Calculated properties

crystal & space group & case & method & result \\
\hline
ScTe & P6$_{3}$/mmc & point defect Zr$_\text{Sc}$, 6.25% Zr-doped & DFT-PBEsol & density of states within about 0.4 eV of the Fermi level 0.611 states/eV per atom \\
NbZrHf$_{2}$Sr$_{4}$O$_{12}$ & I4/mmm & - & MACE-MPA-0 (machine-learned potential) & highest zone-centre vibration of the computed cell 775.8 cm⁻¹ \\